First-principles data

crystal & symmetry & theory & result \\
\hline
orthorhombic La$_4$SiBr$_6$ & Pbam, No. 55 & r2SCAN+rVV10 & La 5d PDOS per atom integrated over occupied states 1.9; centroid of the occupied La 5d PDOS (E$_F$ = 0) -3.10 eV; La 4f PDOS per atom integrated over occupied states 0.2; centroid of the occupied La 4f PDOS (E$_F$ = 0) -2.84 eV; Si 3p PDOS per atom integrated over occupied states 3.0; centroid of the occupied Si 3p PDOS (E$_F$ = 0) -1.66 eV \\
C22H26O6S & Amm2 & r2SCAN+rVV10 & c-axis hole effective mass 1.6 m₀ \\
trigonal Cs$_3$RbRu$_2$O$_8$ (cesium rubidium ruthenium oxide) & P-3m1, No. 164 & r2SCAN meta-GGA & ΔE to next VB (same spin) 0.00 eV \\
monoclinic RbTaS3 & P21/m & r2SCAN+rVV10 & calculated smallest valence-to-conduction band separation at the same k-point 1.06 eV; calculated energy gap including spin-orbit interaction 1.00 eV \\
TaFe4Ru & F-43m & r2SCAN meta-GGA & saturation magnetisation μ_0M_s 1.64 T; spin polarization at the Fermi level -37 % \\
orthorhombic CsMnAmSe$_3$ (cesium manganese americium selenide) & Cmcm, No. 63 & r2SCAN+rVV10 & c-axis hole effective mass 0.60 m₀; effective mass of holes in the b direction 7.3 m₀; hole effective mass along [100] 9.8 m₀ \\
tetragonal Rh-Ir compound Rh$_2$Ir$_3$ & I4/mmm, No. 139 & r2SCAN meta-GGA & average QTAIM charge of Rh 0.10 e; average QTAIM charge of Ir -0.07 e \\
orthorhombic Co-Al compound CoAl$_5$ & Pmma, No. 51 & r2SCAN meta-GGA & average QTAIM charge of Co -4.80 e; average QTAIM charge of Al 0.96 e \\
monoclinic La$_2$I$_5$ (lanthanum iodide) & P2$_1$/m, No. 11 & r2SCAN+rVV10 & Bader volume averaged over La sites 25.0 Å³; Bader volume averaged over I sites 45.3 Å³ \\
orthorhombic Bi$_2$ScIrO$_8$ (bismuth scandium iridium oxide) & Cmmm, No. 65 & r2SCAN meta-GGA & density of states at the Fermi level 0.25 per eV per atom \\
tetragonal La-Sc-Pd compound LaSc$_2$Pd$_3$ & P4/mmm, No. 123 & r2SCAN meta-GGA & Bader volume averaged over La sites 22.4 Å³; Bader volume averaged over Sc sites 10.9 Å³; Bader volume averaged over Pd sites 25.0 Å³ \\
triclinic NaClO$_2$·3H$_2$O & P-1, No. 2 & r2SCAN+rVV10 & stiffness matrix element C$_{24}$ -5.3 GPa; stiffness matrix element C$_{25}$ 5.4 GPa; stiffness matrix element C$_{26}$ 2.7 GPa; stiffness matrix element C$_{34}$ -0.6 GPa; stiffness matrix element C$_{35}$ 8.1 GPa; stiffness matrix element C$_{36}$ 4.6 GPa \\